Crystal; System; Method; Remark; C_Q(¹⁷O) [MHz]; Asymmetry η_Q of the quadrupole coupling tensor
low-density amorphous InGaZnO4 (5.53 g/cm³); "O atom (of a hydroxyl; neighbours Zn at 2.05 Å (which has 4 O), In at 2.16 Å (6 O), In at 2.57 Å (6 O); H at 0.968 Å; 0.97 Å from the defect) at interstitial H (charge +1; as a hydroxyl; nearest metals Zn at 2.4 Å, In at 2.6 Å, In at 2.7 Å, Ga at 2.9 Å and In at 3.4 Å)"; r2SCAN; "such values missed their lab check; a learned potential made the glass; includes a lasting rearrangement of the glass"; -6.07; 0.17